First-principles data

Q: What does r2SCAN give for Cd at a substitutional site (CdW) (14-fold site) in A15 W (1 in 32)?
A: The unit-cell parameter a is 5.062 Å, the mean distance between the dopant and its 14 nearest neighbours is 2.958 Å and the volumetric strain based on volume per atom is 0.450 %.

Q: What does LDA give for the (001) surface of NbRuP (Pnma) (7.1 Å film)?
A: The vacuum work function is 4.2 eV.

Q: What does LDA give for BaRhIrSn2 (F222)?
A: The density of states within about 0.4 eV of the Fermi energy is 0.506 states/eV per atom.

Task: estimate the r2SCAN result for a free-standing 2D crystal of Nb2Mo3S7Se3 (remark: doubtful).
Answer: E_vac − E_VBM 6.1 eV